Computed values

formula, system, method, shortest bond length Si-Co [Å], longest bond length Si-Co [Å], shortest bond length Si-Si [Å], longest bond length Si-Si [Å], bond length Si-Cl (to the adsorbate) [Å]
clean CoSi2(111) surface with Si–Co–Si trilayer termination, "surface Si atom (bonded to 3 Co and 3 Si, and to Cl of the adsorbate; level with the adsorbate-free surface's top heavy atom; one of 2 alike) beside intact adsorbed AlCl3, coverage 0.91 × 10¹⁴ cm⁻²", r²SCAN+rVV10, 2.25, 2.28, 2.57, 2.61, 2.34